Computed values

r2SCAN predicts that CsTl2AlF6 (R-3m) has a principal component of the electric field gradient at the cesium site of -14.9 ×10²¹ V/m², a Cs quadrupolar asymmetry parameter η$_{Q}$ of 0.00, a magnitude of C$_{Q}$(Cs) of 1.23 MHz, a highest Cs NQR frequency of 0.264 MHz, a principal component of the electric field gradient at the thallium site of 0.29 ×10²¹ V/m² and a Tl quadrupolar asymmetry parameter η$_{Q}$ of 0.00.